HSE06 predicts that tetragonal FePdO4 in I41md has a calculated bandgap Eg for a single spin orientation of 1.67 eV.

r2SCAN gives tetragonal HfPd5As in P4/mmm a CIE L* of 81, an a* of -1, a CIELAB b* (+ yellow, − blue) of 5 and a chroma (C*ab) of 5.

r2SCAN predicts that monoclinic CrFe2Rh2 in C2/c has a magnetization M of 0.8 Bohr magnetons per atom.

r2SCAN predicts that tetragonal ScPd9Te2 in P4/mmm has a scandium 3d occupation number per atom of 1.6, a mean energy of the filled scandium 3d states measured from the Fermi level of -2.70 eV, a palladium 4d occupation number per atom of 9.3, a mean energy of the filled palladium 4d states measured from the Fermi level of -2.72 eV, a tellurium 5s occupation number per atom of 1.8 and a mean energy of the filled tellurium 5s states measured from the Fermi level of -12.36 eV.

r2SCAN predicts that monoclinic Ac2VN3 in C2/c has a nearest-neighbour bond length d(V–N) of 1.85 Å and a nearest-neighbour bond length d(Ac–N) of 2.68 Å.

r²SCAN shifted to the HSE06 gap gives Pb2GdSbO6 in C2/m a direct absorption edge (α = 1 μm⁻¹) of 3.49 eV, a calculated onset–gap separation (E_onset − E_gap) of 0.23 eV, a direct absorption edge (α = 10 μm⁻¹) of 4.40 eV, a direct-transition absorption coefficient α(589 nm) of 0.00 per μm and a limiting efficiency of a 0.5-micrometre-thick solar cell based on the direct absorption spectrum of 1.1 %.

r2SCAN gives orthorhombic Hf3Ir2Si3 in Cmcm a hafnium 5d occupation number per atom of 3.1, a mean energy of the filled hafnium 5d states measured from the Fermi level of -2.67 eV, an iridium 5d occupation number per atom of 8.0, a mean energy of the filled iridium 5d states measured from the Fermi level of -3.76 eV, a silicon 3p occupation number per atom of 2.9 and a mean energy of the filled silicon 3p states measured from the Fermi level of -4.27 eV.

r2SCAN gives Bi(CO3)F in P-62m a band gap pressure coefficient of 51.2 meV/GPa, a calculated dE_g/d ln V of -6.16 eV, a calculated logarithmic volume derivative of the minimum direct bandgap of -6.35 eV and a bulk modulus B of 120 GPa.

r2SCAN gives orthorhombic Ba2Zn2In in Cmmm an unscreened Drude plasma energy of 3.88 eV, a minimum unscreened plasma energy over polarizations of 2.54 eV, a lowest bulk plasmon energy of 9.46 eV, a plasmonic quality factor −ε1/ε2 at 633 nm of 0.60, a solar absorptance αs (opaque) of 37 % and a fraction of daylight transmitted by a 10-nm-thick film of 35 %.

HSE06 predicts that tetragonal PuHF in P4/nmm has a calculated electronic band gap of 0.0 eV.

r2SCAN gives tetragonal GdIrSi3 in I4mm a cell volume per atom of 17 Å³/atom.

r2SCAN gives ScPdGe in Pnma an average interband contribution to Im(ε) in the 800–2500 nm range of 24.